Zr2S3Se (space group P-3m1), neutral S vacancy (site 2 of 3), 36-atom cell, from the pure elements / PET-OMat-S+D3(BJ) (machine-learned potential) / defect formation energy: 3.27 eV
monoclinic GaB$_{6}$As (space group C2), neutral As$_\text{Ga}$ (site 1 of 2), 32 atoms per supercell, pure elements as reference / PBE / defect formation energy: -0.80 eV